DFT results

At the HSE06 level, Mn substituting for Ti (site 3 of 4) in WTi2C2Si (space group P3m1) (1 in 16) (remark: doubtful: the cells may differ in a second way, such as a distortion that only some of them made, so their differences needn't come from the stated change) shows a substitution energy of 2.53 eV.

At the PBEsol level, Mn substituting for Ru in Mg2RuGa (space group P63/mmc) (1 in 8) (remark: doubtful) shows a substitution energy of 1.29 eV.